Task: estimate the r²SCAN+SOC result for monoclinic Sc₆Te₅ (space group C2/m, #12).
Answer: formation enthalpy -1.08 eV per atom

Task: estimate the PET-OMAD-S (machine-learned potential) result for hexagonal LiLaPd (space group P-62m, #189).
Answer: formation enthalpy -0.54 eV per atom

Task: estimate the r2SCAN result for tetragonal HfTa₄Sb₄ (space group I4/m, #87).
Answer: formation enthalpy -0.20 eV per atom

Q: What does r²SCAN+D3(BJ)-ATM+SOC give for a sheet of InSbSTe2 (space group Pm) (1 layer) (remark: doubtful: it includes the strain energy of another functional's geometry)?
A: The formation enthalpy is -0.30 eV per atom.

Task: estimate the MACE-MPA-0 (machine-learned potential) result for tetragonal Au₃InSb₂ (space group I4/mmm, #139).
Answer: formation enthalpy -0.10 eV per atom

Task: estimate the HSE06 result for monoclinic Pb₂Zr₃O₈ (space group C2/m, #12).
Answer: formation enthalpy -2.74 eV per atom

Q: What does r²SCAN+rVV10 give for Pb2CdO2I2 (space group C2/m)?
A: The formation enthalpy is -1.22 eV per atom.

Task: estimate the rSCAN result for triclinic B₅P₂AsBiSb (space group P1, #1) (remark: doubtful: it includes the strain energy of another functional's geometry).
Answer: formation enthalpy 0.08 eV per atom

Q: What does optB88-vdW give for tetragonal Y₂PdGe₂ (space group P4/mbm, #127) (remark: doubtful: it includes the strain energy of another functional's geometry)?
A: The formation enthalpy is -0.89 eV per atom.

Q: What does HSE06 give for CaPtPdIn (space group F-43m) (remark: doubtful: it includes the strain energy of another functional's geometry)?
A: The formation enthalpy is -0.79 eV per atom.

Q: What does vdW-DF3-opt2 give for triclinic C₇NH₃S (space group P1, #1)?
A: The formation enthalpy is 0.05 eV per atom.

Task: estimate the r2SCAN result for theta-alumina.
Answer: formation enthalpy -3.35 eV per atom
When Al2O3 (rhombohedral, R-3c) is measured, the formation enthalpy is -1675.7 kJ/mol (298 K).

Q: What does r²SCAN+D3(BJ) give for trigonal Ag₂RhBr₆ (space group P-31m, #162)?
A: The formation enthalpy is -0.61 eV per atom.

Q: What does PET-MAD-S 1.6 (machine-learned potential) give for orthorhombic Hg₃S₂Se (space group Cmc2₁, #36)?
A: The formation enthalpy is -0.24 eV per atom.

Q: What does BEEF-vdW give for tetragonal Hf₃ZrIn₄N₈ (space group I4mm, #107) (remark: doubtful: it includes the strain energy of another functional's geometry)?
A: The formation enthalpy is -0.58 eV per atom.

Task: estimate the SCAN result for trigonal InGaAlAs₃ (space group P3m1, #156) (remark: doubtful: it includes the strain energy of another functional's geometry).
Answer: formation enthalpy -0.41 eV per atom

Task: estimate the HSE06 result for tetragonal MgAgZn₂ (space group I-4m2, #119) (remark: doubtful: it includes the strain energy of another functional's geometry).
Answer: formation enthalpy -0.07 eV per atom

Q: What does PET-OMAD-S (machine-learned potential) give for orthorhombic TiWSi (space group Pnma, #62)?
A: The formation enthalpy is -0.59 eV per atom.

Q: What does r2SCAN give for monoclinic Y₂RhSn (space group P2₁/m, #11)?
A: The formation enthalpy is -0.88 eV per atom.

Q: What does r²SCAN+D3(BJ)-ATM give for monoclinic NbSn₂Se₂S₄ (space group C2/m, #12)?
A: The formation enthalpy is -0.68 eV per atom.

Q: What does PBEsol give for K2AuI3Br2 (space group P-1)?
A: The formation enthalpy is -1.01 eV per atom.

Task: estimate the HSE06 result for rhombohedral SrCa₂Ga₉ (space group R-3m, #166).
Answer: formation enthalpy -0.34 eV per atom

Task: estimate the r2SCAN result for chalcopyrite cadmium silicon phosphide.
Answer: formation enthalpy -0.28 eV per atom
Experimentally, CdSiP2 (I-42d) has a formation enthalpy of -108.8 kJ/mol, or -0.2819 eV/atom.

Q: What does HSE06 give for tetragonal BiNbO₄ (bismuth niobate) (space group I4₁/a, #88)?
A: The formation enthalpy is -2.18 eV per atom.

Q: What does LDA give for Cu5Si (space group P-62m) (remark: doubtful: it includes the strain energy of another functional's geometry)?
A: The formation enthalpy is -0.06 eV per atom.

Task: estimate the HSE06 result for tetragonal PdCu₁₉ (space group P4/mmm, #123).
Answer: formation enthalpy -0.03 eV per atom

Q: What does PET-OMAD-S (machine-learned potential) give for Nb2WS4Se2 (space group Cm) (remark: doubtful: it includes the strain energy of another functional's geometry)?
A: The formation enthalpy is -0.97 eV per atom.

Q: What does PET-MAD-S 1.6 (machine-learned potential) give for LiSbS (space group P21/m)?
A: The formation enthalpy is -0.84 eV per atom.

Task: estimate the HSE06 result for tetragonal Nb₂In₅ (space group P4/mbm, #127) (remark: doubtful: it includes the strain energy of another functional's geometry).
Answer: formation enthalpy -0.13 eV per atom

Q: What does vdW-DF-C09 give for rhombohedral Ca₄La (space group R-3m, #166) (remark: doubtful: it includes the strain energy of another functional's geometry)?
A: The formation enthalpy is 0.06 eV per atom.

Q: What does HSE06 give for orthorhombic CaLa₂Ag₅Au (space group Amm2, #38)?
A: The formation enthalpy is -0.36 eV per atom.

Task: estimate the LDA result for a sheet of Hf2TiS4Se2 (space group C2/m) (1 layer) (remark: doubtful: it includes the strain energy of another functional's geometry).
Answer: formation enthalpy -1.52 eV per atom